Simulation summary

Formula, Symmetry, Method, Remark, Result, measured
Cd₂MgPAs, "P3m1, no. 156", GLLB-SC, -, directionally averaged hole effective mass (harmonic mean) 0.485 m_0, -
Li₈Ge₂SO₇, "Pm, no. 6", rSCAN, doubtful, directionally averaged hole effective mass (harmonic mean) 1.663 m_0, -
ε-lutetium sesquisulfide, -, r2SCAN meta-GGA, -, directionally averaged hole effective mass (harmonic mean) 0.550 m_0, -
α-PtO2, P-3m1, LDA (VWN), -, directionally averaged hole effective mass (harmonic mean) 2.364 m_0, -
Al₃Ga₃AsP₅, "Cm, no. 8", GGA-PBEsol, -, directionally averaged hole effective mass (harmonic mean) 0.257 m_0; G_VRH 47.60 GPa; E_Hill 120.0 GPa; maximum zone-centre vibrational frequency of the computational cell 435.0 cm⁻¹; ΔE_mix vs. Cm GaAlAs₂ and Cm GaAlP₂ 0.293 meV/atom; Poisson's ratio from the Hill-averaged bulk and shear moduli 0.261, -
Hg3Sb2S2Cl8, C2/m, r2SCAN+D3(BJ), doubtful, directionally averaged hole effective mass (harmonic mean) 2.516 m_0, -
Mg2Cd2Te3Se, C2, GGA-PBEsol, -, directionally averaged hole effective mass (harmonic mean) 0.289 m_0; ΔE_mix vs. I4̄2d MgCdTe₂ and I4̄2d MgCdSe₂ 6.470 meV/atom, -
3R-molybdenum(IV) selenide, -, r2SCAN+D3(BJ), -, directionally averaged hole effective mass (harmonic mean) 0.897 m_0, "MoSe2 (phase not stated): hole mass = 0.75 m_e (monolayer, spin-resolved, heavier of two spin-split valence bands)"